Crystal, Space group, Case, Method, Remark, A_iso(⁶⁹Ga) [MHz], Ga-69 dipolar hyperfine constant A_dip (A∥ = A_iso + 2A_dip) [MHz]
wurtzite gallium(III) nitride, P6_3mc, "V(N)-Sc(Ga), charge +2, spin 1/2, about Cs symmetry, nucleus: Ga with 4 N at 1.93 to 2.00 Å, 5.52 Å from the atom with the most spin, mean of 2 alike", HSE, "rough, as it's sensitive to the k-mesh; the isotropic part lacks core polarization", 26.4, 2.02
zinc-blende GaAs, F-43m, "B on Ga's site next to a vacancy of As, charge 0, spin 1/2, about Cs symmetry, nucleus: Ga with 3 As at 2.50 to 2.62 Å and 1 Ga at 2.86 Å, 4.15 Å from the atom with the most spin, mean of 2 alike", r2SCAN on HSE06 geometries, "this charge is never the stable one; rough, as it's sensitive to the k-mesh; the isotropic part lacks core polarization; in a test radical the isotropic part was over 25% off the all-electron value", 58.9, 1.79
zinc-blende GaP, F-43m, "N on P's site next to a vacancy of Ga, charge -1, spin 1, about C3v symmetry, nucleus: Ga with 4 P at 2.36 to 2.39 Å, 2.36 Å from the atom with the most spin, mean of 6 alike", PBEsol on HSE06 geometries, the isotropic part lacks core polarization, -0.06, 3.08
monoclinic gallia, -, "Ti(Ga)-Li(Ga), charge 0, spin 1/2, on the Ga site with 4 O at a mean 1.84 Å and the Ga site with 6 O at a mean 2.00 Å, about C1 symmetry, nucleus: Ga with 4 O at 1.83 to 1.86 Å, 3.31 Å from the atom with the most spin", PBEsol on HSE06 geometries, the isotropic part lacks core polarization, -20.9, 0.67